Computed values

| formula | method | electrons' ionisation threshold [eV] |
|---|---|---|
| GaAs (0.92 µm, 1e15 cm⁻³ doping) | golden-rule ionisation rates on PBE orbitals with energies matched to HSE06 | 3.29 |